DFT results

We ran r2SCAN on a tetragonal ZrHg₂(1 0 1) slab (space group P4/mmm) and found that its γ_surf is 0.87 J/m2.

We ran r2SCAN on a triclinic AgBi₂SbO₄(TeO₃)₂(1 1̄ 0) slab (space group P1̄) and found that its γ_surf is 0.40 J/m2.

We ran r2SCAN on orthorhombic TiV₂Tc₂Co (space group Pmma) (remark: the magnetic order is undecided) and found that its total magnetic moment per atom is 0.00 μB/atom.

When a Hᵢ center in monoclinic InAlO₃ (space group C2/m) is calculated with derived from HSE06, and from a hydrogen-like model (on r²SCAN's band mass), and from the study of a defect (r²SCAN, against HSE06's band edges), the defect formation energy of hydrogen in the +1 charge state at the hydrogen donor transition level is 1.96 eV.

We ran r²SCAN+rVV10 on tetragonal K₂LaCo₄Ge₄ (space group I4/mmm) and found that its bulk modulus B is 37 GPa.

We ran r2SCAN on La2YThN4 (space group P2/c) and found that its calculated density is 7.89 g/cm3, its energy relative to competing phases is 21 meV/atom, its E_coh is 6.35 eV per atom and its N(EF) is 0.20 per eV per atom.

When orthorhombic Cs₂SnSe₃ (space group Pnma) is calculated with r2SCAN, the total magnetic moment per atom is 0.00 μB/atom.

We ran r2SCAN on Y8AuSc7O16(O2)8 (space group Cm) and found that its calculated density is 5.02 g/cm3 and its E_coh is 6.15 eV per atom.